Simulation summary

Q: What does PBEsol+DMFT at 600 K, paramagnetic give for Mo₂Ba₃O₅N₂ (#139) (double counting: following, kelvin: 600)?
A: The E_g (DMFT, paramagnetic) is 0.0 eV, the m*/m_band (DMFT) is 2.2, the DMFT electronic specific heat coefficient per formula unit is 14.0 mJ/(mol K²), the largest long-lived local moment along one axis in paramagnetic DMFT is 0.5 Bohr magnetons and the maximum instantaneous local moment along a single axis (DMFT) is 1.66 Bohr magnetons.

Task: estimate the DFT-r2SCAN result for Li2Te (Pnma).
Answer: theoretical E_g 2.97 eV

Task: estimate the r2SCAN+rVV10 result for potassium trichlorostannate (#62).
Answer: theoretical E_g 1.84 eV

Task: estimate the DFT-r2SCAN result for La2MnTiO6 (P21/c).
Answer: highest magnetic moment on any atom 4.09 Bohr magnetons, μ_0M 0.00 T and lowest energy among non-FM spin configurations, referenced to FM -9 meV per magnetic atom